DFT results

- La2MnCo17Ge4Si4 [Fmmm]: r2SCAN meta-GGA calculated electronic band gap 0.00 eV
- Sr3MnAsF5 [R-3m]: r2SCAN+U calculated electronic band gap 1.06 eV
- CuGaAlPN4 [I-4]: HSE06 hybrid DFT calculated electronic band gap 3.01 eV
- W2O5I2 [Fmm2]: r2SCANh calculated electronic band gap 1.31 eV
- GeMo2N4 [Pc]: r2SCAN meta-GGA calculated electronic band gap 0.00 eV
- TiMn3Al2Ge2 [P-4m2]: r2SCAN meta-GGA calculated electronic band gap 0.00 eV
- cubic CaZrF6 [Fm-3m]: HSE06 hybrid DFT calculated electronic band gap 9.25 eV
- Cd2Zn5Fe2S10 [P-4]: HSE06 hybrid DFT calculated electronic band gap 1.89 eV
- TcTe2O6 [Pmmn]: HSE06 hybrid DFT calculated electronic band gap 2.03 eV
- V3CrB6 [Amm2]: r2SCAN meta-GGA calculated electronic band gap 0.00 eV
- SmMn2InSi2O10 [C2]: HSE06 hybrid DFT (remark: 4f levels left out) calculated electronic band gap 3.52 eV
- LaNbF7 [P2_1]: HSE06+D3 calculated electronic band gap 2.42 eV